Compound  Space group  System  Method  Remark  Result
scheelite lutetium vanadate  -  Ir atom occupying a vanadium lattice site, 1 in 4  r2SCAN+D3(BJ)-ATM  -  energy of substitution 8.06 eV
Co8 Fe4 Ga3 In1  Pm-3m, #221  -  DFT-PBEsol  -  DOS near E_F (about ±0.4 eV) 0.529 states/eV per atom; spin polarization ratio near the Fermi energy -14.71 %; maximum site-projected spin moment 2.788 μ_B; mixing energy relative to FeCo2Ga and FeCo2In in the Fm-3m structure 8.422 meV/atom
K1 Rb1 Se5  Cm, #8  -  DFT-PBEsol  without LO-TO splitting  highest-frequency Γ mode without LO–TO splitting 242 cm^-1
Ca1 H6 Lu1 Na1  P-6, #174  neutral H vacancy (10-fold site), 27-atom cell, from the pure elements  AM05  doubtful: it includes the strain energy of another functional's geometry  E_form 1.31 eV